Computed values

Task: estimate the HSE06 result for Co substituting for Na (5-fold site) in NaBiTeSe (P3m1) (1 in 8) (remark: doubtful: the step to a band edge, which was taken from another method's bands, may not hold here).
Answer: computed maximum gap around the Fermi energy 1.399 eV and computed electronic gap between occupied and empty levels 0.366 eV

Q: What does LDA give for substitutional Nb on the W site (Nb_W) in 2H-tungsten(IV) sulfide (1 in 8)?
A: The computed maximum gap around the Fermi energy is 0.607 eV and the computed electronic gap between occupied and empty levels is 0.000 eV.
In the lab, undoped WS2 (layer-type, P63/mmc) shows a band gap of 1.35 eV.

Q: What does PBE+D3(BJ) give for zinc-blende mercury(II) selenide (110) (4.4 Å film)?
A: The electron affinity χ is 4.28 eV.

Q: What does r2SCAN+rVV10 give for the (11-20) surface of Si2GeSn (R3m) (8.2 Å film, hydrogen-capped)?
A: The computed band gap Eg is 1.40 eV.

Task: estimate the LDA result for ZnMg4O5 (010) (Immm, orthorhombic) (6.3 Å film).
Answer: electron affinity χ 2.16 eV

Q: What does rVV10 give for Ga4Al2As3I3 (Cm, monoclinic)?
A: The mean atomic volume is 29.3 Å³ per atom.

Q: What does r²SCAN give for the (001) surface of rock-salt YAs (Fm-3m) (17.5 Å film) (remark: doubtful: it includes the strain energy of another functional's geometry)?
A: The γ_surf is 0.74 J/m².

Task: estimate the PBE result for Ni3Pt (C2/m, monoclinic).
Answer: min. internuclear distance 2.528 angstrom

Task: estimate the PET-MAD-S 1.6 (machine-learned potential) result for Al4P2AsSb (R3m).
Answer: lowest zone-centre optic mode frequency (negative when imaginary) 54.12 cm-1

Task: estimate the PET-OMat-S (machine-learned potential) result for a neutral S interstitial (S_i) in Sn2S3Se (Ima2, orthorhombic) (24-atom cell, from the pure elements).
Answer: ΔEf 1.17 eV

Task: estimate the PBE result for ZrHfCN (110) (P4/mmm, tetragonal) (9.2 Å film).
Answer: γ_surf 1.44 J/m²

Task: estimate the PBEsol result for neutral O in an interstitial position (O_i) in Se (elemental selenium) (P3121, trigonal) (27-atom cell).
Answer: max. displacement of host atoms 0.481 angstrom